First-principles data

| Crystal | Symmetry | Theory | Remark | Dy–neighbour distance averaged over the 8 closest atoms [angstrom] |
|---|---|---|---|---|
| DyTaO4 | P2/c | PBEsol | not the ground state | 2.362 |